First-principles data

When the (010) facet of orthorhombic intermetallic Zr₅Ga (Cmmm, no. 65) (outermost layer 2 Zr, subsurface ZrGa) is calculated with r2SCAN meta-GGA, the tensile surface stress averaged over directions is 2.5 N/m. When BiSiTe3 (P-31m) is calculated with HSE06 hybrid DFT, the computed layer band gap is 1.98 eV. When C on O's site in Ge3O4 (P42/mbc) (site 8h at 0.1 0.62 0) is calculated with r²SCAN with HSE06 band edges (remark: further charges may be stable), the transition level above valence band (-1/-2) is 1.58 eV and the transition level below conduction band (-1/-2) is 1.59 eV. We ran r2SCAN meta-GGA on the (111) surface of Pd2ZrSn (Fm-3m) (ending in half a plane of Sn over Pd) and found that its work function is 4.70 eV. We ran r²SCAN+rVV10 on Ti₂CF₂ MXene and found that its formation energy is -2.44 eV/atom. We ran r²SCAN with HSE06 band edges on a native O interstitial in monoclinic Bi₂O₃ (in the growth limit that most favours this defect) and found that its formation energy with Fermi level in mid gap is 1.15 eV. When a vacancy on the Ga sublattice next to N incorporated on the O sublattice in monoclinic Ga₂O₃ is calculated with HSE06 hybrid DFT (remark: N_O–v_Ga can rearrange into a lower defect; v_Ga can rearrange into a lower defect), the binding energy (positive if they attract) (N_O(0) + v_Ga(-3) → N_O–v_Ga(-3)) is -0.16 eV. When the (001) surface of Co3Al2Si3 (P-1) (ending in Si over Co and Si) is calculated with r2SCAN meta-GGA, the work function is 4.92 eV. We ran r²SCAN+rVV10 on the (0001) facet of hexagonal tungsten molybdenum selenide (WMo₃Se₈) (P6̄m2, no. 187) (outermost layer Se, subsurface Mo, Se, Se, Mo, Se, Se and W, from the bulk band edges) and found that its ionization potential is 5.15 eV. When the (111) surface of Heusler Rh2MnGe (Fm-3m) (ending in Rh over Ge and, on the other side, ending in Mn over Rh) is calculated with r2SCAN meta-GGA, the mean surface energy is 1.86 J/m² and the mean tensile surface stress averaged over directions is 3.2 N/m. When a vacancy on the Sn sublattice next to Sb incorporated on the Sn sublattice in tetragonal rutile SnO₂ is calculated with HSE06 hybrid DFT (remark: Sb_Sn–v_Sn(+1) can rearrange into a lower defect; the host may rearrange around Sb_Sn–v_Sn(+1); the host may rearrange around Sb_Sn–v_Sn(0); Sb_Sn–v_Sn can rearrange into a lower defect), the transition level above valence band (+1/0) is 1.42 eV and the transition level below conduction band (+1/0) is 1.42 eV. We ran r2SCAN meta-GGA on the (111) surface of CeCr2Al20 (Fd-3m) (ending in 3 Al over 3 Al and 6 Al) and found that its work function is 4.39 eV. When the (001) facet of monoclinic copper platinum oxide (Cu₂PtO₅) (C2/c, no. 15) (outermost layer a half-occupied layer of O, subsurface a half-occupied layer of Pt, a half-occupied layer of O and O) is calculated with r2SCAN meta-GGA, the surface energy is 1.41 J/m2. We ran r2SCAN meta-GGA on the (10-11) surface of FeTi2(PO4)3 (R-3c) (ending in O over O and O) and found that its work function is 6.93 eV. When Nb incorporated on the Ti sublattice in orthorhombic La₂TiO₅ is calculated with r²SCAN with HSE06 band edges, the zero phonon line (hole capture at charge 0) is 4.26 eV, the relaxation energy (hole capture at charge 0) is 0.89 eV, the mean phonon energy (hole capture at charge 0) is 77 meV, the lower bound on the Huang Rhys factor (hole capture at charge 0) is 11.6, the classical barrier to nonradiative capture (hole capture at charge 0) is 3.19 eV and the emission peak if radiative (hole capture at charge 0) is 3.37 eV. When Sb on Sn's site in Zn2SnSiAs4 (I-4) is calculated with r²SCAN with HSE06 band edges, the unpaired electrons (charge +1) is 0.00 and the unpaired electrons (charge 0) is 1. When ZnS (F-43m) is measured, the cohesive energy is 609 kJ/mol (zinc blende) and the density is 4.1 g/cm³ (sphalerite). When zincblende ZnS is calculated with r2SCAN meta-GGA, the energy above hull is 0.0 meV/atom, the cohesive energy is 3.19 eV/atom and the density is 4.13 g/cm³. We ran r2SCAN meta-GGA on the (112̄0) facet of hexagonal Ba5 F1 O12 P3 (P6₃/m, no. 176) (outermost layer a half-occupied layer of Ba₄F₂, subsurface O, from the bulk band edges) and found that its ionization potential is 5.40 eV. When a vacancy on the B sublattice in monoclinic B2 S6 Sr3 (C2/c, no. 15) is calculated with HSE06 hybrid DFT, the transition level above valence band (+1/-1) is 1.65 eV, the transition level below conduction band (+1/-1) is 1.65 eV, the transition level above valence band (-1/-3) is 2.59 eV and the transition level below conduction band (-1/-3) is 0.71 eV. When H at an interstitial site in stannite Cu₂ZnSnSe₄ (in the growth limit that most favours this defect) is calculated with r²SCAN with HSE06 band edges, the formation energy with Fermi level at valence band top (charge +1) is 1.19 eV, the formation energy with Fermi level at valence band top (charge 0) is 1.79 eV and the formation energy with Fermi level at valence band top (charge -1) is 2.74 eV. When orthorhombic C₆H₈BKN₄ (Cmc2₁, no. 36) is calculated with r²SCAN+rVV10, the energy above hull is 253 meV/atom, the cohesive energy is 4.71 eV/atom and the density is 1.48 g/cm³. When the (001) surface of BaY2CuO5 (Pnma) (ending in Cu over 2 O) is calculated with r2SCAN meta-GGA, the surface energy is 1.35 J/m2. We ran r2SCAN meta-GGA on the (010) surface of AuV2S4 (Imm2) (ending in Au over 2 S, from the bulk band edges) and found that its electron affinity is 4.48 eV. We ran r2SCAN meta-GGA on the (100) surface of IrSiTe (P21/c) (ending in Te over Ir, from the bulk band edges) and found that its electron affinity is 4.16 eV.